Task: estimate the r2SCAN+rVV10 result for the (11-20) facet of trigonal Cd3S2Te in P3m1 (8.5 Å thick layer).
Answer: ionization energy 5.86 eV

Q: What does r2SCAN+D3(BJ) give for the (100) facet of orthorhombic GaAlAs2 in Imm2 (9.3 Å thick layer)?
A: The ionization energy is 4.87 eV.

Task: estimate the WC result for the (100) facet of monoclinic ScInZnSe3 in P2_1/m (14.6 Å thick layer).
Answer: ionization energy 4.96 eV

Task: estimate the SCAN+rVV10 result for the (001) surface of LaBiO4 in C2/c (10.3 Å film).
Answer: ionization energy 5.99 eV

Task: estimate the DFT-LDA result for a sheet of CaTlBr3 in P21/m (2 layers).
Answer: ionization energy 6.57 eV

Q: What does r2SCAN+SOC give for a sheet of Pt2SSe3?
A: The ionization energy is 5.96 eV.

Task: estimate the GGA-PBEsol result for the (10-10) facet of rhombohedral InSnBr3 in R-3 (4.5 Å thick layer).
Answer: ionization energy 5.80 eV

Q: What does DFT-LDA give for the (11-20) facet of rhombohedral InGa4P5 in R3m (5.9 Å thick layer)?
A: The ionization energy is 5.41 eV.

Q: What does GGA-PBEsol give for the (010) facet of monoclinic aluminum oxide (Al2O3) in C2/c (5.7 Å thick layer)?
A: The ionization energy is 7.05 eV.

Task: estimate the PBEsol+D3(BJ) result for the (100) facet of monoclinic CsAuClF2 in C2/m (9.4 Å thick layer).
Answer: ionization energy 5.83 eV

Q: What does r2SCAN+D3(BJ) give for a freestanding sheet of monoclinic Ge2PtSe2Te2 in C2/m (3-layer stack)?
A: The ionization energy is 5.36 eV.

Task: estimate the HSE result for the (100) facet of monoclinic Ga3PAs2 in C2 (17.8 Å thick layer).
Answer: ionization energy 5.45 eV

Q: What does HISS give for the (001) facet of orthorhombic KLiO in Cmce (12.8 Å thick layer)?
A: The ionization energy is 5.41 eV.

Q: What does GGA-PBEsol give for the (010) surface of BiInSe3 in Pnma (6.1 Å film)?
A: The ionization energy is 5.43 eV.

Q: What does rSCAN give for the (001) facet of monoclinic beryllium diphosphide (BeP2) in P2_1/c (3.4 Å thick layer)?
A: The ionization energy is 5.67 eV.

Q: What does HSE give for the (100) surface of MgCu2SiS4 in I-42m (10.8 Å film)?
A: The ionization energy is 6.64 eV.

Q: What does N12-SX give for the (100) facet of orthorhombic Hg3SSe2 in Cmc2_1 (19.2 Å thick layer)?
A: The ionization energy is 5.60 eV.

Q: What does r²SCAN give for the (110) facet of cubic Cs2CrF6 in Fm-3m (6.3 Å thick layer)?
A: The ionization energy is 6.44 eV.

Q: What does vdW-DF2 give for the (100) facet of tetragonal In4GaP4As in I-4m2 (6.2 Å thick layer)?
A: The ionization energy is 5.29 eV.

Task: estimate the r²SCAN result for the (100) facet of orthorhombic MgZn4S4Se in Imm2 (7.7 Å thick layer).
Answer: ionization energy 6.18 eV

Task: estimate the r2SCAN+D3(BJ) result for a freestanding sheet of trigonal H2Cd2O3 in P-3m1 (1-layer slab).
Answer: ionization energy 4.01 eV

Q: What does GGA-PBEsol give for a freestanding sheet of mercuric selenide (HgSe)?
A: The ionization energy is 5.07 eV.

Q: What does rVV10 give for a freestanding sheet of orthorhombic ZnSbI in Cmcm (1-layer slab)?
A: The ionization energy is 4.99 eV.

Task: estimate the BEEF-vdW result for the (11-20) surface of Ga3AlP2Sb2 in R3m (10.2 Å film).
Answer: ionization energy 5.06 eV